{"compound": "Hf₃Zr₃PdSb₂", "space_group": "P31m, #157", "system": "neutral Zr vacancy, simulation box of 27 atoms", "method": "DFT-r2SCAN", "mean outward shift of the defect site's first shell of neighbours [Å]": -0.019, "largest shift of a host atom [Å]": 0.080}
{"compound": "TaRuGe", "space_group": "P6̄m2, #187", "system": "neutral Ta vacancy, simulation box of 36 atoms", "method": "DFT-r2SCAN", "mean outward shift of the defect site's first shell of neighbours [Å]": -0.041, "largest shift of a host atom [Å]": 0.133}
{"compound": "V4Mo3Fe", "space_group": "P4/mmm", "system": "neutral V vacancy (8-fold site), 32-atom cell", "method": "DFT-PBEsol", "mean outward shift of the defect site's first shell of neighbours [Å]": -0.042, "largest shift of a host atom [Å]": 0.043}
{"compound": "Mg₃VO₄", "space_group": "P2/c, #13", "system": "neutral vanadium on the Mg site (site 2 of 3), simulation box of 32 atoms", "method": "DFT-r2SCAN", "mean outward shift of the defect site's first shell of neighbours [Å]": 0.036, "largest shift of a host atom [Å]": 0.042}
{"compound": "InAlAsSb", "space_group": "Cm, #8", "system": "neutral Sb vacancy (site 1 of 4), simulation box of 32 atoms", "method": "DFT-r2SCAN", "mean outward shift of the defect site's first shell of neighbours [Å]": -0.303, "largest shift of a host atom [Å]": 1.298}
{"compound": "Hf4ZnAlN2", "space_group": "P-6m2", "system": "neutral Al vacancy, 32-atom cell", "method": "DFT-r2SCAN", "mean outward shift of the defect site's first shell of neighbours [Å]": -0.011, "largest shift of a host atom [Å]": 0.057}
{"compound": "inverse Heusler Fe2CoSi", "space_group": "F-43m", "system": "neutral Si vacancy, 32-atom cell", "method": "DFT-r2SCAN", "mean outward shift of the defect site's first shell of neighbours [Å]": -0.059, "largest shift of a host atom [Å]": 0.131}
{"compound": "TaW₄S₉Te", "space_group": "R3m, #160", "system": "neutral Te on the W site (site 1 of 4), simulation box of 45 atoms", "method": "r²SCAN+rVV10", "mean outward shift of the defect site's first shell of neighbours [Å]": 0.190, "largest shift of a host atom [Å]": 0.247}
{"compound": "CaPtP", "space_group": "P2₁3, #198", "system": "neutral P vacancy, simulation box of 24 atoms", "method": "DFT-r2SCAN", "mean outward shift of the defect site's first shell of neighbours [Å]": -0.568, "largest shift of a host atom [Å]": 0.586}
{"compound": "Ga₂TaSbO₈", "space_group": "Cmmm, #65", "system": "neutral Ga vacancy, simulation box of 24 atoms", "method": "DFT-r2SCAN", "mean outward shift of the defect site's first shell of neighbours [Å]": 0.106, "largest shift of a host atom [Å]": 0.470}
{"compound": "Sr₂Pt₃AuGe₄", "space_group": "P4̄m2, #115", "system": "neutral Pt vacancy (4-fold site), simulation box of 30 atoms", "method": "DFT-r2SCAN", "mean outward shift of the defect site's first shell of neighbours [Å]": 0.166, "largest shift of a host atom [Å]": 0.223}
{"compound": "Ba₂Ag₄SbAs₃", "space_group": "P4̄m2, #115", "system": "neutral Ba vacancy, simulation box of 30 atoms", "method": "DFT-r2SCAN", "mean outward shift of the defect site's first shell of neighbours [Å]": -0.037, "largest shift of a host atom [Å]": 0.171}